Calculated properties

crystal	system	functional	remark	centroid energy E<sub>c</sub> of the O K-edge X-ray absorption spectrum (integration window 528–548 eV, 1 eV broadening, measured ZnO peak as energy calibrant, largest value for 16 sites) [eV]	site-to-site variation (1σ) in the O K-edge XAS centroid energy across 16 sites [eV]	avg. O K-edge XAS ΔE<sub>onset</sub> (16 sites, ref. same atom without defect) [eV]	lowest value over 16 sites of the oxygen K-edge X-ray absorption onset shift, referenced to the same atom without the defect [eV]	defect-induced shift of the O K-edge XAS onset for the same atom (highest of 16 sites) [eV]	variability (1 SD) of the O K-edge absorption threshold shift across 16 sites [eV]
a-InGaZnO<sub>4</sub> cooled at a rate of 3 × 10¹² K/s	O atom (of those within 4 Å) whose 1s level changes most at an O vacancy (charge +2)	r2SCAN with a full core hole	such values missed their lab check; a learned potential made the glass; some sites aren't minima in HSE06; some sites include a lasting rearrangement of the glass	539.09	0.30	-0.05	-1.05	1.14	0.54